| formula | system | method | shortest nickel-silicon distance [Å] | shortest nickel-molybdenum distance [Å] | Bader charge of the Ni solute [e] | grain boundary expansion relative to the clean boundary, measured along the boundary normal [Å] |
|---|---|---|---|---|---|---|
| substitutional Ni on the Mo site at the (112)[11̄0] symmetric tilt grain boundary of C11b MoSi₂ | 1.22 solute atoms per nm² | r²SCAN | 2.37 | 2.97 | -0.30 | -0.01 |